{"formula": "HF-assisted Si(NH2)3-N(SiH3)2 + H2O reaction (aqueous Si–N cleavage, silicon nitride cluster model)", "case": "3 additional explicit water molecules, 1 M etchant, associative mechanism", "xc": "B3LYP-D4/C-PCM", "remark": "this method missed its lab check; probably overstates the barrier, as another protonated group would leave first; ωB97M-V's Si-N barriers are far below those from measured etch rates", "Gibbs free energy increase at 25 °C between the two points that define the ωB97M-V barrier [kJ mol⁻¹]": 88.6}
{"formula": "HF-induced Si–Si bond scission in the silicon model cluster SiH2(OH)–SiH2OH in the aqueous phase", "case": "3 additional explicit water molecules, 1 M etchant, associative mechanism", "xc": "B3LYP-D4/C-PCM", "remark": "this method missed its lab check", "Gibbs free energy increase at 25 °C between the two points that define the ωB97M-V barrier [kJ mol⁻¹]": 62.7}
{"formula": "Cl⁻ attack on a Ti(OH)3-OTi(OH)3 cluster representing TiO2 with Ti–O bond rupture in aqueous medium", "case": "3 added explicit waters, c(etchant) = 1 mol/L, via initial addition of the new group to the metal", "xc": "B3LYP-D4/C-PCM", "remark": "this method missed its lab check; the metal has fewer neighbors than in many solids, so may react far more easily than its film; the metal may hold too few waters; ωB97M-V's barriers on metals are below measured ones; forms with a further bridge, which can be much lower, were left out", "Gibbs free energy increase at 25 °C between the two points that define the ωB97M-V barrier [kJ mol⁻¹]": 66.9}
{"formula": "aqueous etch step in which H2O cleaves the Si-Si bond of SiH(GeH3)2-SiH3 (cluster model of SiGe)", "case": "microsolvated by 3 additional waters, in pure water, direct adduct-free channel", "xc": "B3LYP-D4/C-PCM", "remark": "this method missed its lab check", "Gibbs free energy increase at 25 °C between the two points that define the ωB97M-V barrier [kJ mol⁻¹]": 162.0}
{"formula": "Si-C cleavage by OH⁻(aq) in SiF3-CH2SiH3 (cluster model for SiC or SiCO)", "case": "3 additional explicit water molecules, 1 M etchant, associative mechanism", "xc": "B3LYP-D4/C-PCM", "remark": "this method missed its lab check", "Gibbs free energy increase at 25 °C between the two points that define the ωB97M-V barrier [kJ mol⁻¹]": 152.2}
{"formula": "Si–O bond-breaking reaction of the SiO2 model cluster Si(OH)2F-OSi(OH)3 with HO2⁻ (O–O bond retained) in water", "case": "3 additional explicit water molecules, 1 M etchant, associative mechanism", "xc": "B3LYP-D4/C-PCM", "remark": "this method missed its lab check", "Gibbs free energy increase at 25 °C between the two points that define the ωB97M-V barrier [kJ mol⁻¹]": 64.4}
{"formula": "the aqueous cleavage of the Si-O bond of Si(OSiH3)2Cl-OSiH3 (a cluster model of SiO2) by HF with H3O⁺", "case": "3 further explicit waters, etchant at 1 mol/L, its parts already together, associative path", "xc": "B3LYP-D4/C-PCM", "remark": "this method missed its lab check", "Gibbs free energy increase at 25 °C between the two points that define the ωB97M-V barrier [kJ mol⁻¹]": 79.3}
{"formula": "wet-etch step in which aqueous OH⁻ breaks the Si-Ge bond of the SiGe cluster model SiH(GeH3)F-GeH3", "case": "3 additional explicit water molecules, 1 M etchant, associative mechanism", "xc": "B3LYP-D4/C-PCM", "remark": "this method missed its lab check; rough, as its top isn't a saddle; ωB97M-V's barriers for Ge and SiGe are far above those from measured etch rates", "Gibbs free energy increase at 25 °C between the two points that define the ωB97M-V barrier [kJ mol⁻¹]": 41.7}
{"formula": "the aqueous cleavage of the Si-N bond of Si(NHSiH3)F2-NHSiH3 (a cluster model of silicon nitride) by HF with H3O⁺", "case": "3 further explicit waters, etchant at 1 mol/L, its parts already together, associative path", "xc": "B3LYP-D4/C-PCM", "remark": "this method missed its lab check; ωB97M-V's Si-N barriers are far below those from measured etch rates", "Gibbs free energy increase at 25 °C between the two points that define the ωB97M-V barrier [kJ mol⁻¹]": 51.5}
{"formula": "the aqueous cleavage of the Ga-As bond of Ga(OH)2(H2O)-AsH2 (a cluster model of GaAs) by water", "case": "2 further explicit waters, in pure water, hydrolysis", "xc": "B3LYP-D4/C-PCM", "remark": "this method missed its lab check; the metal has fewer neighbors than in many solids, so may react far more easily than its film; the metal may hold too few waters; ωB97M-V's barriers on metals are below measured ones", "Gibbs free energy increase at 25 °C between the two points that define the ωB97M-V barrier [kJ mol⁻¹]": 61.2}
{"formula": "aqueous cleavage of the Al-O bond of [AlF2(H2O)3-OH2]⁺ by water", "case": "water ligand exchange in neat water with 3 additional explicit waters", "xc": "B3LYP-D4/C-PCM", "remark": "this method missed its lab check; ωB97M-V's barriers on metals are below measured ones", "Gibbs free energy increase at 25 °C between the two points that define the ωB97M-V barrier [kJ mol⁻¹]": 25.7}
{"formula": "H3PO4-promoted aqueous-phase hydrolysis of the Si-O linkage in the Si(OH)2F-OSi(OH)3 cluster representing SiO2", "case": "3 additional explicit water molecules, 1 M etchant, associative mechanism", "xc": "B3LYP-D4/C-PCM", "remark": "this method missed its lab check", "Gibbs free energy increase at 25 °C between the two points that define the ωB97M-V barrier [kJ mol⁻¹]": 46.0}